Q: What does r2SCAN give for HfZr4O in C2/c?
A: The average volume per atom is 19.7 Å^3/atom.

Q: What does r²SCAN+rVV10 give for Pm4HgS2 in P63/mmc?
A: The hyperbolic bandwidth is 0.00 eV, the C* (CIE L*C*h) is 10, the L* is 77, the a* is -3, the b* value is 9 and the minimum principal-axis plasma energy ħω_p,min is 1.77 eV.